compound	symmetry	theory	result
BaPr2FeS5	I4/mcm	r²SCAN	C11 109 GPa; C12 46.5 GPa; C13 40.8 GPa; C33 114 GPa; C44 38.4 GPa; C66 42.4 GPa
La5Co2B6	R-3m	r²SCAN	mean net atomic charge of La from Bader analysis 0.76 e; mean net atomic charge of Co from Bader analysis -0.50 e; mean net atomic charge of B from Bader analysis -0.47 e